Computed values

Ba₂MgFe₂B₂P₄O₁₈ (P1, no. 1) | r²SCAN+U | B0 96 GPa
CaZrF₆ (Cmme, no. 67) | r2SCAN | avg. Bader charge (Ca) 1.74 e | avg. Bader charge (Zr) 2.90 e | avg. Bader charge (F) -0.77 e
Mo10Si5P (I422) | r2SCAN | formation energy -0.4 eV/atom
V6ZnAl5 (Immm) | r2SCAN | average QTAIM atomic volume of V 13.6 Å3 | average QTAIM atomic volume of Zn 17.7 Å3 | average QTAIM atomic volume of Al 15.1 Å3
V₆WMn₂ (C2/m, no. 12) | r2SCAN | minimum V–Mn interatomic distance 2.49 Å | minimum W–Mn interatomic distance 2.57 Å
BaPd₄Sn₁₂ (Im3̄, no. 204) | r2SCAN | Sn-site field-gradient asymmetry parameter 0.26
KMn₂O₄ (P1̄, no. 2) | r²SCAN+U | B0 84 GPa
ordered GeTe₀.₅Se₀.₅ (Pm, no. 6) | HSE06 | calculated lowest direct bandgap 0.21 eV | calculated SOC-corrected band gap 0.10 eV | calculated lowest direct energy gap with spin–orbit effects 0.11 eV
Na₂Ti₂Bi₂O (I4/mmm, no. 139) | r2SCAN | avg. Bader charge (Na) 0.81 e | avg. Bader charge (Ti) 1.37 e | avg. Bader charge (Bi) -1.47 e | avg. Bader charge (O) -1.43 e
Sr₂GeSbAs (P2₁/m, no. 11) | r²SCAN+rVV10 | solar energy absorption of an opaque layer 65 % | daylight transmittance of a 10 nm film 42 % | spectral width of the hyperbolic regime 0.00 eV | average interband ε₂ between 800 and 2500 nm 6.8
Na₂NiH₆ (Fm3̄m, no. 225) | r²SCAN shifted to the HSE06 gap | n∞ 1.81 | electronic dielectric constant 3.27 | refractive index at 589 nm 1.86 | Abbe's number 23 | E_onset (direct absorption, α = 1/μm) 5.20 eV | calculated absorption onset relative to the band gap 1.09 eV
Ta5GaSn2 (I4/mcm) | r2SCAN | unscreened Drude ħω_p 3.15 eV | lowest bare plasma energy over all polarisations 2.59 eV | lowest plasmon excitation energy 19.50 eV | solar energy absorption of an opaque layer 45 % | daylight transmittance of a 10 nm film 23 % | spectral width of the hyperbolic regime 0.00 eV
V₄O₃F₉ (P1, no. 1) | r²SCAN+U shifted to the HSE06 gap | n∞ 1.90 | electronic dielectric constant 3.63 | refractive index at 589 nm 2.04 | birefringence in the long-wavelength limit 0.499 | birefringence value (Δn) at λ = 589 nm 0.676 | Abbe's number 6.5
ZrPd₈In₂ (C2/m, no. 12) | r2SCAN | interband contribution to ε2 at 0.5 eV 92 | interband contribution to ε2 at 0.75 eV 60 | interband contribution to ε2 at 1 eV 36 | interband contribution to ε2 at 1.25 eV 28 | interband contribution to ε2 at 1.5 eV 23 | interband contribution to ε2 at 2 eV 21
gamma-CuBr (F-43m) | r²SCAN+SOC | valence-band spin-orbit splitting ΔSO 0.058 eV | spin splitting ΔEVB 13 meV | SOC-induced conduction-band spin splitting 0.00 meV
TiAl₃C₃ (P6₃/mmc, no. 194) | r2SCAN | D(EF) 0.20 per eV per atom
CaAgP (P6̄2m, no. 189) | r2SCAN | average QTAIM atomic volume of Ca 13.3 Å3 | average QTAIM atomic volume of Ag 20.6 Å3 | average QTAIM atomic volume of P 25.8 Å3
Fe₂PaO₄ (C2/m, no. 12) | r²SCAN+U | formation energy -2.4 eV/atom
K₂LiCdBr₅ (Cmc2₁, no. 36) | r²SCAN+rVV10 | hole effective mass along a 1.5 m₀ | hole effective mass along the c axis 8.7 m₀
FeAmTeO₆ (P3̄1c, no. 163) | r²SCAN+U | effective mass of electrons 12.00 m₀
CsAsF₆ (R3̄, no. 148) | r2SCAN | effective mass of electrons 0.92 m₀
SrGaAlTe₄ (P4/nbm, no. 125) | r²SCAN+rVV10 shifted to the HSE06 gap | ordinary index no at 589 nm (E ⊥ c) 2.96 | RI at 589 nm (along c) 3.28
CoNi₂Zn (Pmmm, no. 47) | r2SCAN | nearest-neighbour Ni–Ni distance 2.45 Å | minimum Co–Ni interatomic distance 2.47 Å | minimum Ni–Zn interatomic distance 2.52 Å
BaCo₃(P₂O₇)₂ (P2₁/c, no. 14) | HSE06 | calculated bandgap energy 4.8 eV